orthorhombic CsN4Nb3O2 [Immm, no. 71] | r2SCAN+rVV10 | net magnetic moment μ 0.00 μB per atom
Chevrel phase Mo6NaS8 | r²SCAN | net magnetic moment μ 0.00 μB per atom
hexagonal Cl5NiRb3 [P63/mcm, no. 193] | r2SCAN+U (remark: the magnetic order is undecided) | net magnetic moment μ 0.22 μB per atom
orthorhombic CoFeSi [Pnma, no. 62] | r²SCAN | net magnetic moment μ 1.14 μB per atom